DFT results

- Ag4GaTa3O12 (R-3), (12-32) surface: DFT-r2SCAN surface energy γ 0.99 J/m²
- orthorhombic Be4 O5 Sr1 (Cmm2, no. 35): DFT-r2SCAN modulus of elasticity in shear 59 GPa, elastic modulus 151 GPa
- CsLaCdTe3 (Cmcm): DFT-HSE06 calculated band-gap energy 2.46 eV
- triclinic Al2 Cu1 Ge4 Li1 N8 (P1, no. 1), (110) face: DFT-r2SCAN (remark: may be polar) surface energy γ 1.87 J/m²